DFT results

compound & case & theory & remark & result \\
\hline
yttrium monosilicide/cadmium selenide (101̄0) & - & r2SCAN with HSE06 band edges & this method failed a lab check: a barrier's change between two contacts on one III–V crystal; this method failed a lab check: a barrier's change between two nitrides or other such compounds on Si or Ge & n-type SBH -0.45 eV; p-type SBH 1.87 eV \\
interfacial selenium impurity on germanium lattice sites, NiGe(212) on Ge(001) & incorporated dose: 0.78x10^14 at/cm2 & r²SCAN & the contact is strongly strained; the reference site may not be converged; an idealized interface; this method failed its lab check & interface segregation energy E_seg with respect to bulk Ge -1.71 eV; segregation energy E_seg from the NiGe interior -0.68 eV \\
Pca21 CoAsS(010) on F-43m ZnSe(100) & - & r2SCAN+rVV10 with HSE06 band edges & - & barrier height for holes going from the film to the substrate 0.24 eV; barrier height for electrons going from the substrate to the film -0.32 eV \\
Pd₂B(110) [Pnnm] deposited on tellurium(101̄0) [P3₁21] & - & r2SCAN+rVV10 & - & closest atomic contact across the interface 2.48 angstrom; interface dipole -0.14 eV \\
palladium monosilicide/gallium nitride (0001) & - & r²SCAN & - & interface energy per unit area 1.06 J/m^2 \\
Lu₃Sn on silica & - & r2SCAN with HSE06 band edges & a learned potential made the glass; doubtful & p-type SBH 5.731 eV \\
TaIr₃/silicon(001) & - & r2SCAN with HSE06 band edges & this method failed its lab check & n-type SBH 0.49 eV; p-type SBH 0.63 eV \\
Ir₂Si/silicon(111), with In segregated at the interface & - & r²SCAN & - & interface energy per unit area -0.09 J/m^2 \\